Task: estimate the r²SCAN result for SrAlSiH [P3m1, #156].
Answer: Vzz(Sr) 2.48 ×10²¹ V/m², quadrupole asymmetry parameter for strontium 0.00, Sr quadrupolar coupling constant CQ (absolute value) 18.3 MHz, position of the highest-frequency peak in the strontium NQR spectrum 3.05 MHz, Vzz(Al) 1.84 ×10²¹ V/m² and quadrupole asymmetry parameter for aluminum 0.00

Task: estimate the r²SCAN result for double perovskite NaBa2IO6.
Answer: Vzz(Na) 0.00 ×10²¹ V/m², Vzz(Ba) 0.00 ×10²¹ V/m², Vzz(I) 0.00 ×10²¹ V/m², Vzz(O) 13.1 ×10²¹ V/m², quadrupole asymmetry parameter for oxygen 0.00 and O quadrupolar coupling constant CQ (absolute value) 8.14 MHz

Q: What does r²SCAN give for tetragonal NdVO4?
A: The Vzz(V) is -4.18 ×10²¹ V/m², the quadrupole asymmetry parameter for vanadium is 0.00, the V quadrupolar coupling constant CQ (absolute value) is 5.26 MHz, the position of the highest-frequency peak in the vanadium NQR spectrum is 1.13 MHz, the Vzz(O) is 1.96 ×10²¹ V/m² and the quadrupole asymmetry parameter for oxygen is 0.57.

Q: What does r²SCAN give for Ni21Sb2P6 [Fm-3m, #225]?
A: The Vzz(Sb) is 0.00 ×10²¹ V/m², the Vzz(P) is 1.79 ×10²¹ V/m² and the quadrupole asymmetry parameter for phosphorus is 0.00.